Simulation summary

Task: estimate the BEEF-vdW result for tetragonal Sn$_2$GaFe$_4$Ge [I4mm, tetragonal] (remark: doubtful: it includes the strain energy of another functional's geometry).
Answer: enthalpy of mixing ΔH$_{mix}$ from the P4/mmm end members Fe$_4$Ga$_3$Ge and Fe$_4$Sn$_3$Ge 0.549 meV/atom